Relaxed structures from a DFT study of Sr on Hf's site next to interstitial H in HfO2 (Pca21)

They can include metastable forms and reference structures, such as a clean host or a free molecule. Learned potentials proposed many of the starting structures, and made any amorphous part.

A periodic cell (HHf47O96Sr, charge -1), relaxed in HSE06:
145
Lattice="-5.245 -10.0681 5.0615 -5.245 5.0341 -10.1229 5.245 -5.0341 -10.1229" pbc="T T T"
Hf -0.169 -1.139 -17.739
O -1.354 0.244 -16.45
O -1.299 -4.914 -16.324
O -0.757 -2.178 -15.905
O -3.27 -2.903 -15.569
H -2.505 -3.485 -15.467
Hf -2.459 -6.225 -15.173
Hf 0.193 -3.881 -15.187
Hf -2.389 -1.033 -15.136
O -3.836 -5.22 -13.877
O -1.238 -4.799 -13.872
O -3.839 -0.179 -13.903
O -1.217 0.219 -13.912
O -4.525 -7.883 -13.362
O -1.921 -7.201 -13.378
O 0.7 -2.859 -13.364
O -4.593 -2.903 -13.277
O -1.926 -2.12 -13.318
Hf 2.446 -3.857 -12.658
Hf -2.789 -8.89 -12.65
Hf -5.407 -6.216 -12.627
Hf -0.19 -6.205 -12.647
Hf -2.804 -3.835 -12.621
Hf -0.165 -1.177 -12.63
Hf -2.802 1.194 -12.624
O -4.005 -10.244 -11.372
O -1.409 -9.889 -11.393
O -4.028 -5.22 -11.365
O 1.196 -5.205 -11.41
O -1.415 -4.829 -11.364
O 3.846 -4.842 -11.412
O -4.033 -0.196 -11.378
O -1.405 0.202 -11.382
O -0.75 -7.21 -10.885
O -5.977 -2.2 -10.861
O -3.329 -7.888 -10.836
O -5.935 -7.185 -10.808
O -3.322 -2.861 -10.798
O 1.911 -2.864 -10.845
O -0.691 -2.154 -10.818
O -3.312 2.167 -10.831
Hf -2.46 -11.233 -10.113
Hf -5.045 -8.876 -10.118
Hf 0.151 -8.905 -10.136
Hf -2.458 -6.197 -10.109
Hf 2.806 -6.192 -10.143
Hf -5.085 -3.859 -10.119
Hf 0.166 -3.862 -10.122
Hf -2.443 -1.165 -10.107
Hf -5.068 1.165 -10.118
O -6.325 0.025 -8.953
O -3.857 -5.218 -8.855
O 1.399 -5.181 -8.882
O -6.47 -4.845 -8.857
O -1.228 -4.829 -8.858
O 4.036 -4.689 -8.871
O -1.192 0.19 -8.852
O -3.865 -10.262 -8.847
O -1.287 -9.839 -8.85
O -3.777 -0.171 -8.848
O 0.551 -7.806 -8.453
O 3.414 -6.959 -8.408
O -1.926 -12.235 -8.315
O -4.556 -7.904 -8.295
O -7.172 -7.197 -8.294
O -1.992 -7.149 -8.264
O -4.54 -2.869 -8.309
O 0.712 -2.854 -8.304
O -7.193 -2.178 -8.284
O -1.912 -2.167 -8.292
O -4.553 2.162 -8.297
Sr 2.5 -8.879 -7.694
Hf -0.17 -11.227 -7.596
Hf -2.8 -8.887 -7.586
Hf -5.416 -6.202 -7.59
Hf -0.175 -6.202 -7.613
Hf -8.046 -3.868 -7.583
Hf -2.793 -3.863 -7.591
Hf 2.466 -3.856 -7.615
Hf -5.4 -1.195 -7.561
Hf -0.163 -1.17 -7.585
Hf -2.781 1.18 -7.587
O -4.034 -10.252 -6.313
O -1.435 -9.888 -6.312
O 1.272 -5.275 -6.324
O -9.269 -5.245 -6.324
O -4.015 -5.232 -6.337
O -6.648 -4.863 -6.329
O -1.388 -4.837 -6.322
O -3.982 -0.207 -6.332
O -1.391 0.194 -6.325
O 1.14 -10.318 -6.229
O -0.736 -12.249 -5.754
O -3.311 -7.902 -5.755
O -5.938 -7.2 -5.77
O -0.636 -7.226 -5.779
O -8.557 -2.886 -5.765
O -3.32 -2.873 -5.783
O 1.931 -2.89 -5.763
O -5.96 -2.232 -5.78
O -0.691 -2.173 -5.77
O -3.339 2.177 -5.778
Hf 0.175 -13.911 -5.079
Hf -7.694 -6.204 -5.059
Hf -2.429 -6.211 -5.067
Hf -5.064 -3.876 -5.058
Hf 0.179 -3.869 -5.061
Hf -2.444 -1.179 -5.066
Hf -2.466 -11.259 -5.048
Hf 0.103 -8.962 -5.006
Hf -5.069 -8.887 -5.049
O -3.836 -10.249 -3.784
O -1.232 -9.896 -3.773
O -9.084 -5.22 -3.793
O -3.823 -5.232 -3.822
O -1.207 -4.856 -3.804
O -6.46 -4.844 -3.795
O -3.846 -0.188 -3.809
O -1.233 0.184 -3.807
O -7.165 -7.201 -3.256
O -1.926 -7.216 -3.266
O -4.544 -2.86 -3.255
O 0.702 -2.868 -3.252
O -1.92 -2.169 -3.26
O -1.937 -12.198 -3.199
O -4.544 -7.9 -3.231
Hf -2.8 -8.892 -2.508
Hf -5.412 -6.208 -2.526
Hf -0.185 -6.219 -2.51
Hf -2.794 -3.862 -2.534
Hf -0.174 -1.175 -2.537
O -4.028 -10.265 -1.255
O -1.413 -9.884 -1.256
O -4.021 -5.21 -1.324
O -1.419 -4.85 -1.284
O -0.697 -2.187 -0.759
O -3.339 -7.911 -0.702
O -5.96 -7.207 -0.72
O -3.327 -2.863 -0.72
Hf -2.458 -11.247 0.006
Hf -5.083 -8.89 0.02
Hf -2.464 -6.213 0.012
O -4.02 -5.399 1.147
O -3.843 -10.271 1.262
O -4.585 -7.961 1.877

A periodic cell (HHf47O96Sr, charge -3), relaxed in HSE06:
145
Lattice="-5.245 -10.0681 5.0615 -5.245 5.0341 -10.1229 5.245 -5.0341 -10.1229" pbc="T T T"
Hf -0.173 -1.192 -17.701
O -1.408 -4.868 -16.495
O -1.421 0.19 -16.436
O -3.313 -2.877 -15.875
O -0.707 -2.161 -15.879
Hf -2.446 -6.198 -15.187
Hf -2.452 -1.186 -15.168
Hf 0.163 -3.869 -15.147
O -1.345 -4.727 -14.003
O -3.892 -5.259 -13.928
O -3.849 -0.194 -13.916
O -1.222 0.204 -13.915
O -2.042 -7.309 -13.503
O -4.541 -2.865 -13.374
O -4.607 -7.94 -13.342
O 0.705 -2.824 -13.348
O -1.939 -2.121 -13.326
Hf -2.812 -8.904 -12.663
Hf -5.425 -6.213 -12.665
Hf -2.767 -3.889 -12.668
Hf -2.793 1.169 -12.653
Sr -0.07 -6.359 -12.612
Hf 2.492 -3.84 -12.62
Hf -0.17 -1.164 -12.638
O -4.062 -10.257 -11.376
O -1.45 -9.939 -11.389
O -4.036 -5.226 -11.421
O 3.925 -4.797 -11.368
O -4.025 -0.187 -11.395
O -1.406 0.212 -11.371
O 1.388 -5.115 -11.279
O -1.45 -4.766 -11.305
O -3.334 -7.894 -10.851
O -3.341 -2.846 -10.859
O -5.962 -2.186 -10.894
O -3.311 2.176 -10.85
O -5.956 -7.205 -10.832
O 1.906 -2.776 -10.83
O -0.686 -2.144 -10.838
O -0.746 -7.212 -10.454
Hf 0.197 -8.922 -10.171
Hf -5.076 -3.866 -10.171
Hf -2.465 -11.251 -10.106
Hf -5.077 -8.893 -10.125
Hf -2.437 -6.204 -10.104
Hf 2.828 -6.162 -10.104
Hf 0.178 -3.86 -10.124
Hf -2.448 -1.182 -10.136
Hf -5.069 1.176 -10.118
O -3.84 -10.246 -8.853
O -1.218 -9.86 -8.86
O -3.873 -5.241 -8.893
O -6.462 -4.853 -8.893
O -3.815 -0.187 -8.857
O -6.439 0.167 -8.876
O 1.407 -5.235 -8.811
O -1.194 -4.85 -8.842
O 4.024 -4.84 -8.841
O -1.216 0.188 -8.834
O -4.554 -2.866 -8.426
O -1.885 -2.198 -8.389
O -1.904 -12.217 -8.304
O -4.554 -7.908 -8.308
O -7.161 -7.207 -8.313
O 3.323 -7.198 -8.267
O 0.693 -2.869 -8.276
O -7.155 -2.181 -8.314
O -4.541 2.164 -8.301
O 0.697 -7.939 -8.237
O -2.007 -7.131 -8.147
Hf -2.777 -3.883 -7.689
Hf -0.159 -11.223 -7.595
Hf -2.796 -8.884 -7.574
Hf 2.453 -8.904 -7.591
Hf -5.426 -6.21 -7.621
Hf -0.171 -6.237 -7.597
Hf 2.438 -3.86 -7.574
Hf -8.041 -3.846 -7.601
Hf -5.382 -1.192 -7.588
Hf -0.22 -1.185 -7.551
Hf -2.791 1.157 -7.545
O -4.001 -5.242 -6.365
O -6.645 -4.862 -6.376
O -4.037 -10.222 -6.318
O 1.212 -10.246 -6.327
O -1.404 -9.861 -6.327
O -9.224 -5.221 -6.306
O 1.208 -5.239 -6.31
O -1.411 -4.83 -6.331
O -4.085 -0.16 -6.326
O -1.447 0.146 -6.293
O -3.363 -2.779 -6.132
O -0.704 -12.209 -5.759
O -5.932 -7.197 -5.785
O 1.909 -2.873 -5.766
O -8.611 -2.844 -5.826
O -5.979 -2.204 -5.831
O -3.347 2.214 -5.808
O -3.325 -7.913 -5.724
O -0.691 -7.185 -5.733
O -0.746 -2.2 -5.725
Hf -5.012 -3.869 -5.16
Hf 0.183 -13.913 -5.062
Hf -7.676 -6.202 -5.061
Hf -2.443 -6.204 -5.068
Hf 0.158 -3.882 -5.056
Hf -2.458 -11.208 -5.045
Hf -5.085 -8.887 -5.03
Hf 0.176 -8.893 -5.049
Hf -2.554 -1.358 -4.894
O -3.998 -2.688 -3.861
O -3.702 0.005 -3.861
O -3.855 -10.254 -3.777
O -1.231 -9.858 -3.791
O -3.889 -5.254 -3.805
O -9.081 -5.235 -3.796
O -6.434 -4.826 -3.838
O -1.242 -4.849 -3.81
O -1.16 0.149 -3.756
O -7.154 -7.209 -3.257
O -1.944 -12.227 -3.237
O -4.558 -7.902 -3.206
O -1.936 -7.2 -3.239
O 0.729 -2.874 -3.248
O -1.824 -2.179 -3.074
Hf -2.813 -8.883 -2.509
Hf -5.421 -6.177 -2.525
Hf -0.182 -6.194 -2.543
Hf -2.921 -3.863 -2.469
Hf -0.119 -1.176 -2.495
H -4.906 -3.642 -2.042
O -4.051 -10.292 -1.253
O -1.419 -9.905 -1.287
O -1.375 -4.821 -1.276
O -3.916 -5.429 -1.224
O -3.296 -7.986 -0.657
O -5.957 -7.232 -0.708
O -3.269 -2.868 -0.639
O -0.647 -2.12 -0.63
Hf -2.461 -11.241 -0.003
Hf -5.109 -8.927 0.011
Hf -2.421 -6.235 -0.002
O -3.818 -10.266 1.278
O -3.826 -5.237 1.271
O -4.558 -7.9 1.816

A periodic cell (HHf47O96Sr, charge -1), relaxed in DD-r2SCAN (21.2% exact exchange):
145
Lattice="-5.2256 -10.0338 5.043 -5.2256 5.0169 -10.086 5.2256 -5.0169 -10.086" pbc="T T T"
Hf -0.168 -1.134 -17.676
O -1.344 0.247 -16.393
O -1.287 -4.897 -16.271
O -0.752 -2.167 -15.838
O -3.256 -2.898 -15.502
H -2.494 -3.476 -15.405
Hf -2.45 -6.204 -15.121
Hf 0.193 -3.87 -15.133
Hf -2.384 -1.029 -15.084
O -3.835 -0.186 -13.856
O -1.222 0.224 -13.864
O -3.83 -5.209 -13.83
O -1.242 -4.778 -13.828
O -4.515 -7.865 -13.303
O -1.92 -7.17 -13.319
O 0.69 -2.857 -13.305
O -1.927 -2.106 -13.26
O -4.583 -2.901 -13.22
Hf -2.778 -8.862 -12.606
Hf -5.388 -6.194 -12.583
Hf -0.189 -6.182 -12.604
Hf -2.795 -3.824 -12.578
Hf 2.437 -3.847 -12.614
Hf -0.165 -1.172 -12.586
Hf -2.792 1.186 -12.581
O -1.397 -9.851 -11.355
O 1.199 -5.194 -11.37
O 3.839 -4.82 -11.374
O -3.986 -10.216 -11.334
O -4.006 -5.209 -11.328
O -1.403 -4.809 -11.328
O -4.01 -0.203 -11.34
O -1.392 0.206 -11.343
O -3.31 -7.87 -10.786
O -5.908 -7.154 -10.758
O -0.741 -7.179 -10.836
O 1.909 -2.863 -10.795
O -5.95 -2.187 -10.814
O -0.683 -2.139 -10.769
O -3.293 2.151 -10.782
O -3.304 -2.86 -10.75
Hf -2.451 -11.193 -10.078
Hf 0.15 -8.876 -10.1
Hf -5.029 -8.848 -10.083
Hf -2.45 -6.175 -10.075
Hf 2.794 -6.167 -10.106
Hf 0.164 -3.852 -10.088
Hf -5.068 -3.848 -10.085
Hf -2.436 -1.16 -10.073
Hf -5.05 1.157 -10.085
O 1.383 -5.169 -8.852
O -6.305 0.026 -8.925
O -3.858 -10.234 -8.817
O -1.289 -9.803 -8.822
O -3.851 -5.207 -8.826
O -6.455 -4.823 -8.828
O -1.232 -4.808 -8.829
O 4.013 -4.666 -8.846
O -3.77 -0.177 -8.818
O -1.197 0.195 -8.823
O 0.537 -7.791 -8.41
O 3.384 -6.917 -8.36
O -1.926 -12.187 -8.274
O -4.547 -7.886 -8.254
O -7.153 -7.166 -8.253
O -4.53 -2.868 -8.27
O 0.702 -2.852 -8.263
O -1.912 -2.153 -8.251
O -4.547 2.147 -8.257
O -1.993 -7.117 -8.223
O -7.172 -2.165 -8.244
Sr 2.492 -8.848 -7.667
Hf -0.17 -11.189 -7.569
Hf -2.79 -8.858 -7.56
Hf -5.397 -6.179 -7.565
Hf -0.174 -6.179 -7.587
Hf -8.016 -3.857 -7.558
Hf -2.784 -3.853 -7.566
Hf 2.455 -3.846 -7.588
Hf -0.163 -1.165 -7.559
Hf -2.771 1.173 -7.561
Hf -5.379 -1.189 -7.537
O -4.012 -10.223 -6.292
O -1.424 -9.85 -6.293
O 1.272 -5.262 -6.305
O -9.227 -5.234 -6.305
O -3.994 -5.221 -6.317
O -6.616 -4.84 -6.309
O -1.377 -4.815 -6.302
O -3.961 -0.213 -6.311
O -1.38 0.198 -6.305
O 1.143 -10.287 -6.209
O -3.302 -2.872 -5.752
O -0.728 -12.2 -5.721
O -3.294 -7.884 -5.724
O -5.91 -7.168 -5.739
O -0.63 -7.193 -5.747
O -8.52 -2.884 -5.735
O 1.929 -2.889 -5.731
O -5.931 -2.218 -5.747
O -0.683 -2.158 -5.738
O -3.322 2.162 -5.748
Hf 0.173 -13.867 -5.064
Hf -2.423 -6.189 -5.052
Hf -2.46 -11.219 -5.03
Hf -5.052 -8.86 -5.033
Hf 0.1 -8.934 -4.991
Hf -7.667 -6.182 -5.043
Hf -5.047 -3.866 -5.042
Hf 0.175 -3.858 -5.044
Hf -2.436 -1.175 -5.049
O -3.83 -10.22 -3.773
O -1.236 -9.857 -3.763
O -9.058 -5.208 -3.783
O -3.819 -5.222 -3.81
O -6.445 -4.822 -3.784
O -1.213 -4.833 -3.794
O -3.841 -0.195 -3.797
O -1.237 0.188 -3.796
O -1.938 -12.15 -3.175
O -4.535 -7.882 -3.209
O -7.146 -7.17 -3.234
O -1.926 -7.184 -3.245
O -4.534 -2.86 -3.232
O 0.692 -2.867 -3.228
O -1.92 -2.155 -3.236
Hf -2.79 -8.864 -2.501
Hf -5.392 -6.185 -2.52
Hf -0.184 -6.197 -2.505
Hf -2.784 -3.852 -2.527
Hf -0.174 -1.169 -2.529
O -4.007 -10.237 -1.253
O -1.401 -9.846 -1.255
O -3.998 -5.201 -1.32
O -1.405 -4.826 -1.283
O -3.32 -7.893 -0.689
O -5.933 -7.177 -0.708
O -3.307 -2.863 -0.703
O -0.689 -2.171 -0.741
Hf -2.45 -11.208 0.003
Hf -5.066 -8.862 0.017
Hf -2.456 -6.191 0.009
O -4.01 -5.387 1.141
O -3.838 -10.243 1.254
O -4.576 -7.942 1.881

A periodic cell (HHf47O96Sr, charge -3), relaxed in DD-r2SCAN (21.2% exact exchange):
145
Lattice="-5.2256 -10.0338 5.043 -5.2256 5.0169 -10.086 5.2256 -5.0169 -10.086" pbc="T T T"
Hf -0.168 -1.186 -17.638
O -1.389 -4.845 -16.435
O -1.406 0.194 -16.379
O -3.291 -2.876 -15.805
O -0.695 -2.146 -15.81
Hf -2.434 -6.176 -15.132
Hf 0.165 -3.858 -15.094
Hf -2.442 -1.18 -15.115
O -1.342 -4.708 -13.952
O -3.883 -5.246 -13.88
O -3.842 -0.199 -13.869
O -1.223 0.208 -13.867
O -2.044 -7.274 -13.439
O -4.594 -7.923 -13.279
O -4.529 -2.863 -13.313
O 0.7 -2.82 -13.288
O -1.936 -2.108 -13.267
Hf -2.797 -8.879 -12.616
Sr -0.065 -6.34 -12.569
Hf -5.402 -6.191 -12.621
Hf -2.755 -3.877 -12.623
Hf 2.487 -3.83 -12.575
Hf -0.166 -1.159 -12.594
Hf -2.781 1.162 -12.608
O -4.011 -5.215 -11.381
O -4 -0.193 -11.355
O -4.038 -10.228 -11.336
O -1.437 -9.902 -11.346
O 3.92 -4.776 -11.328
O -1.435 -4.747 -11.269
O -1.39 0.217 -11.333
O 1.391 -5.103 -11.241
O -3.309 -7.876 -10.798
O -5.924 -7.173 -10.78
O -3.32 -2.845 -10.808
O 1.909 -2.776 -10.778
O -5.931 -2.173 -10.845
O -0.674 -2.131 -10.79
O -3.29 2.161 -10.8
O -0.725 -7.174 -10.395
Hf -2.455 -11.212 -10.069
Hf -5.056 -8.866 -10.089
Hf 0.198 -8.893 -10.132
Hf -2.426 -6.181 -10.07
Hf 2.82 -6.144 -10.069
Hf -5.057 -3.857 -10.137
Hf 0.18 -3.851 -10.09
Hf -2.436 -1.177 -10.102
Hf -5.048 1.169 -10.082
O -3.863 -5.23 -8.865
O -6.443 -4.831 -8.862
O -3.831 -10.217 -8.822
O -1.219 -9.82 -8.828
O 1.398 -5.225 -8.783
O -1.194 -4.829 -8.813
O 4.004 -4.819 -8.81
O -3.804 -0.193 -8.825
O -6.418 0.171 -8.844
O -1.216 0.192 -8.805
O -4.542 -2.866 -8.389
O -1.879 -2.186 -8.352
O -1.9 -12.168 -8.263
O -4.541 -7.89 -8.266
O -7.139 -7.177 -8.272
O -7.131 -2.166 -8.272
O -4.527 2.148 -8.259
O 0.692 -7.924 -8.189
O 3.308 -7.167 -8.225
O 0.687 -2.868 -8.235
O -2.005 -7.1 -8.105
Hf -2.765 -3.872 -7.666
Hf -0.155 -11.184 -7.568
Hf 2.45 -8.878 -7.564
Hf -5.402 -6.189 -7.595
Hf -0.168 -6.216 -7.574
Hf -8.008 -3.836 -7.574
Hf -5.356 -1.189 -7.56
Hf -2.782 -8.856 -7.548
Hf 2.432 -3.851 -7.549
Hf -0.215 -1.18 -7.526
Hf -2.777 1.15 -7.518
O -6.61 -4.841 -6.353
O -4.011 -10.194 -6.297
O 1.22 -10.219 -6.307
O -1.388 -9.823 -6.305
O -9.18 -5.209 -6.285
O -3.976 -5.231 -6.346
O 1.214 -5.228 -6.292
O -1.396 -4.809 -6.312
O -4.055 -0.169 -6.3
O -1.43 0.151 -6.273
O -3.345 -2.773 -6.111
O -5.9 -7.166 -5.753
O -8.57 -2.843 -5.794
O -5.949 -2.192 -5.798
O -3.326 2.199 -5.778
O -0.692 -12.16 -5.725
O -3.304 -7.895 -5.692
O -0.679 -7.153 -5.701
O 1.91 -2.872 -5.734
O -0.737 -2.185 -5.692
Hf -2.433 -6.182 -5.052
Hf -4.989 -3.86 -5.145
Hf 0.185 -13.868 -5.043
Hf -2.447 -11.169 -5.027
Hf -5.064 -8.86 -5.013
Hf 0.178 -8.864 -5.033
Hf -7.645 -6.18 -5.044
Hf 0.158 -3.872 -5.041
Hf -2.546 -1.351 -4.879
O -3.976 -2.685 -3.851
O -3.847 -10.226 -3.765
O -1.232 -9.819 -3.779
O -9.051 -5.224 -3.783
O -3.88 -5.241 -3.794
O -6.414 -4.802 -3.823
O -1.247 -4.822 -3.797
O -3.69 0.002 -3.846
O -1.16 0.153 -3.744
O -1.94 -12.178 -3.213
O -4.545 -7.884 -3.184
O -7.131 -7.179 -3.235
O -1.933 -7.168 -3.217
O 0.722 -2.872 -3.226
O -1.823 -2.16 -3.043
Hf -2.799 -8.856 -2.502
Hf -5.398 -6.157 -2.516
Hf -0.18 -6.171 -2.535
Hf -2.903 -3.853 -2.461
Hf -0.115 -1.17 -2.486
H -4.882 -3.622 -2.026
O -4.026 -10.263 -1.251
O -1.405 -9.867 -1.284
O -1.36 -4.8 -1.273
O -3.894 -5.414 -1.225
O -5.926 -7.201 -0.695
O -3.275 -7.965 -0.644
O -3.244 -2.871 -0.62
O -0.633 -2.107 -0.614
Hf -2.451 -11.202 -0.005
Hf -5.088 -8.9 0.01
Hf -2.41 -6.215 -0.001
O -3.808 -10.237 1.271
O -3.817 -5.226 1.263
O -4.543 -7.881 1.821

A periodic cell (HHf47O96Sr, charge -1), relaxed in r2SCAN:
145
Lattice="-5.2462 -10.0603 5.0588 -5.2462 5.0301 -10.1176 5.2462 -5.0301 -10.1176" pbc="T T T"
Hf -0.169 -1.136 -17.735
O -1.351 0.252 -16.443
O -1.297 -4.908 -16.318
O -0.753 -2.172 -15.887
O -3.27 -2.901 -15.554
H -2.502 -3.485 -15.451
Hf -2.459 -6.221 -15.169
Hf 0.193 -3.88 -15.182
Hf -2.391 -1.028 -15.133
O -3.84 -5.222 -13.872
O -1.242 -4.789 -13.866
O -3.846 -0.188 -13.896
O -1.222 0.226 -13.905
O -1.93 -7.19 -13.36
O -4.533 -7.884 -13.344
O -4.602 -2.907 -13.259
O 0.692 -2.864 -13.346
O -1.935 -2.113 -13.3
Hf 2.446 -3.857 -12.656
Hf -2.79 -8.887 -12.648
Hf -5.41 -6.21 -12.625
Hf -0.191 -6.199 -12.646
Hf -2.806 -3.834 -12.618
Hf -0.167 -1.175 -12.627
Hf -2.804 1.19 -12.622
O -4.005 -10.245 -11.367
O -1.407 -9.875 -11.388
O -4.026 -5.225 -11.361
O 1.199 -5.21 -11.404
O -1.413 -4.819 -11.36
O 3.85 -4.831 -11.408
O -4.031 -0.206 -11.372
O -1.403 0.209 -11.377
O -0.742 -7.199 -10.87
O -3.321 -7.89 -10.82
O -5.929 -7.172 -10.791
O -3.316 -2.867 -10.782
O 1.918 -2.87 -10.828
O -5.971 -2.193 -10.846
O -0.684 -2.146 -10.801
O -3.305 2.157 -10.815
Hf -2.461 -11.222 -10.112
Hf -5.047 -8.871 -10.117
Hf 0.15 -8.9 -10.136
Hf -2.458 -6.191 -10.108
Hf 2.806 -6.185 -10.141
Hf -5.088 -3.859 -10.12
Hf 0.165 -3.863 -10.122
Hf -2.444 -1.163 -10.106
Hf -5.07 1.161 -10.118
O -6.326 0.026 -8.951
O -3.862 -5.223 -8.852
O 1.393 -5.183 -8.879
O -6.476 -4.834 -8.854
O -1.232 -4.82 -8.854
O 4.034 -4.674 -8.871
O -3.87 -10.262 -8.843
O -1.291 -9.826 -8.848
O -3.78 -0.179 -8.843
O -1.197 0.197 -8.848
O 0.538 -7.81 -8.439
O 3.397 -6.935 -8.389
O -1.935 -12.22 -8.3
O -4.566 -7.905 -8.279
O -7.183 -7.186 -8.279
O -4.55 -2.875 -8.295
O 0.703 -2.859 -8.288
O -7.204 -2.169 -8.267
O -1.921 -2.16 -8.276
O -4.567 2.152 -8.282
O -2.001 -7.138 -8.249
Sr 2.501 -8.873 -7.693
Hf -0.172 -11.218 -7.596
Hf -2.802 -8.882 -7.586
Hf -5.419 -6.195 -7.592
Hf -0.174 -6.196 -7.612
Hf -8.049 -3.867 -7.584
Hf -2.795 -3.864 -7.592
Hf 2.465 -3.855 -7.615
Hf -5.399 -1.194 -7.561
Hf -0.164 -1.168 -7.585
Hf -2.783 1.177 -7.587
O -4.032 -10.252 -6.31
O -1.434 -9.875 -6.311
O -9.268 -5.251 -6.323
O 1.275 -5.278 -6.323
O -4.013 -5.237 -6.335
O -6.646 -4.851 -6.327
O -1.386 -4.827 -6.32
O -3.981 -0.215 -6.329
O -1.39 0.2 -6.323
O 1.143 -10.315 -6.229
O -5.932 -7.187 -5.757
O -0.63 -7.214 -5.765
O -8.552 -2.891 -5.752
O -3.313 -2.88 -5.769
O -5.952 -2.225 -5.764
O -0.684 -2.165 -5.755
O -3.334 2.168 -5.765
O -0.729 -12.233 -5.738
O -3.305 -7.904 -5.741
O 1.938 -2.895 -5.748
Hf 0.175 -13.904 -5.083
Hf -5.071 -8.883 -5.051
Hf -7.696 -6.198 -5.062
Hf -2.431 -6.205 -5.069
Hf -5.066 -3.877 -5.06
Hf 0.177 -3.869 -5.063
Hf -2.445 -1.178 -5.068
Hf -2.468 -11.249 -5.049
Hf 0.101 -8.957 -5.009
O -3.841 -10.248 -3.783
O -1.236 -9.881 -3.773
O -9.09 -5.224 -3.793
O -3.829 -5.238 -3.821
O -6.466 -4.833 -3.794
O -1.213 -4.844 -3.803
O -3.851 -0.197 -3.808
O -1.238 0.19 -3.806
O -1.935 -7.204 -3.254
O -1.947 -12.181 -3.185
O -4.554 -7.902 -3.218
O -7.176 -7.19 -3.244
O -4.553 -2.867 -3.242
O 0.692 -2.874 -3.238
O -1.93 -2.161 -3.245
Hf -2.802 -8.887 -2.511
Hf -5.414 -6.202 -2.53
Hf -0.185 -6.213 -2.514
Hf -2.795 -3.863 -2.539
Hf -0.175 -1.172 -2.54
O -4.028 -10.265 -1.255
O -1.411 -9.869 -1.257
O -4.018 -5.216 -1.323
O -1.416 -4.837 -1.284
O -3.332 -7.913 -0.691
O -5.955 -7.196 -0.71
O -3.319 -2.87 -0.705
O -0.69 -2.177 -0.744
Hf -2.459 -11.237 0.001
Hf -5.086 -8.886 0.015
Hf -2.465 -6.207 0.007
O -4.025 -5.406 1.144
O -3.849 -10.271 1.26
O -4.596 -7.963 1.888
